First-principles data

According to PBEsol (partly with r2SCAN force constants) + T-matrix and Boltzmann transport, chromium substituting for silicon in 4H-SiC (4H phase, Si h-site, charge q = 0, 2 unpaired spins, defect density 1e20 cm⁻³, isotropic average) (remark: the same calculation in r2SCAN missed its lab check; leaves out scattering by the defect's spin or reorientation; from a small supercell, whose images affect the defect strongly) has a relative reduction in κ_ph (300 K) of 45 % and an additional thermal resistivity at 300 K of 1.9 m K/kW.